LiBeSb (lithium beryllium antimonide) (#194)
functional: PET-MAD-S 1.6 (machine-learned potential)
softest optical mode frequency at q = 0 (negative if unstable): 47.27 cm^-1

TaNbMo₂S₈ (tantalum niobium molybdenum sulfide) (#6), uniaxial strain ε = -1.2% along [010]
functional: r2SCAN+D3(BJ)
unit-cell edge length a: 5.675 angstrom
b-axis lattice constant: 3.220 angstrom
c: 12.22 angstrom
volumetric mass density: 5.441 g/cm3
mean nearest-neighbour distance: 2.417 angstrom
shortest Ta–X distance (X in the first shell): 2.430 angstrom

NaAsF₄ (#63)
functional: HSE06@PBE
computed lowest direct bandgap: 6.092 eV

TiTaC₂ (titanium tantalum carbide) (#166), shear strain of +3.6% between the [112̄0] and [0001] directions
functional: PBEsol
computed band-gap energy: 0.00 eV

orthorhombic tridymite (SiO2) (C2221), +2% biaxial strain in the (001) plane, other dimensions held
functional: non-SCC DFTB (tight binding)
E(ε) − E(0): 2.666 meV per atom
avg. in-plane stress (+ = tension): 1.551 GPa

GeSi₄C₅ (#156), using the SnSi₄C₅ cell parameters
functional: HSE06@PBE
computed lowest direct bandgap: 3.876 eV

AgBiO₂ (silver bismuth oxide) (#12), uniaxial strain ε = +1.2% along [001]
functional: PET-OMat-S (machine-learned potential)
E(ε) − E(0): 0.454 meV per atom
uniaxial stress (tension positive): 0.570 GPa

Mg₂HfSnO₆ (magnesium hafnium tin oxide) (#123)
functional: SevenNet-0 (machine-learned potential)
average volume per atom: 13.2 A^3/atom

SnS₂ (tin sulfide), freestanding sheet, under an in-plane biaxial strain of +1.5%
functional: PET-MAD-S 1.6 (machine-learned potential)
E(ε) − E(0): 5.272 meV per atom
mean normal membrane stress (tension positive): 1.404 N/m

NbP (niobium phosphide) (#187)
functional: PBE
c-axis resistivity–mean free path product: 32.89 10⁻¹⁶ Ω m²

Pb₅C₄Ge (#156)
functional: r2SCAN
computed band-gap energy: 0.00 eV

GeSn₂N₄ (#11), uniaxial strain ε = -1% along [001]
functional: HSE06@PBE
computed lowest direct bandgap: 1.846 eV

SnGeSi₆ (#8), (010) in-plane biaxial strain of +1.6%, no out-of-plane cell relaxation
functional: vdW-DF-cx
computed band-gap energy: 0.24 eV

CaZnO₂ (calcium zinc oxide) (#156), (0001)-plane biaxial strain: -2%
functional: PBEsol
E(ε) − E(0): 8.721 meV per atom
avg. in-plane stress (+ = tension): -5.969 GPa

InGa₃P₃Sb (#25), uniaxial strain ε = -2.4% along [100]
functional: PBE
average volume per atom: 23.8 A^3/atom

C (Fd-3m), +3% biaxial strain in the (001) plane, other dimensions held
functional: GFN1-xTB (tight binding)
remark: without LO-TO splitting
highest phonon wavenumber at q = 0 (without LO–TO splitting): 1251 cm^-1
experimental value: unstrained C (diamond, Fd-3m): highest zone-centre phonon = 1332 cm⁻¹ (single crystal, T2g, Raman)